Simulation summary

## CaNbO3 in Pnma, (001) surface, 5.5 Å film
r²SCAN+D3(BJ) results
WF: 2.54 eV

## LiYbCu2P2 in P-3m1, (10-10) surface, 3.4 Å film
r2SCAN results
WF: 4.29 eV

## LiVSi<sub>2</sub>O<sub>6</sub>(001) surface in C2/c, no. 15, 7.4-Å-thick slab
PBEsol results
WF: 4.65 eV

## Ag<sub>2</sub>Cu<sub>3</sub>(101) surface in P4/mmm, no. 123, 8.3-Å-thick slab
r2SCAN results
WF: 4.30 eV

## ScHfCuGa(110) surface in F-43m, no. 216, 9.2-Å-thick slab
r2SCAN results
WF: 4.06 eV

## Y<sub>8</sub>Zn<sub>2</sub>In(110) surface in C2/m, no. 12, 9.6-Å-thick slab
PBEsol results
WF: 2.99 eV

## In<sub>2</sub>AlF<sub>6</sub>(010) surface in C2/m, no. 12, 3.6-Å-thick slab
SG4 results
remark: doubtful
WF: 5.48 eV

## MnAu<sub>3</sub>, (100) film, thickness ≈ 8 Å, Cu substituted for the outermost Au
PBEsol results
WF: 4.03 eV

## Pt2CuAl in I4/mmm, (100) surface, 4.0 Å film
r²SCAN+SOC results
WF: 5.06 eV

## CoPdSn<sub>2</sub>(10-10) surface in P-3m1, no. 164, 13.6-Å-thick slab
PBEsol results
WF: 4.27 eV

## Ti<sub>3</sub>AuAl<sub>2</sub>(010) surface in Cmmm, no. 65, 5.9-Å-thick slab
BLYP results
WF: 3.64 eV

## CaGa<sub>2</sub>Al(001) surface in Pnma, no. 62, 11.2-Å-thick slab
PBEsol results
WF: 3.81 eV